Q: What does Boltzmann equation in PET-MAD (on a structure that the potential relaxed and DFT didn't) give for NaLuO2 [R-3m] (temperature: 300)?
A: The free path beyond which half of the heat is carried at 300 K by the Boltzmann equation in a learned potential is 35.2 nm.